Computed values

We ran PBEsol on monoclinic KCaSbBr2Cl4 [#5] and found that its volume per atom is 32.9 Å3/atom.

We ran HSE06 on monoclinic Co4Pt3Mn2 [#12] and found that its computed E_g is 0.00 eV.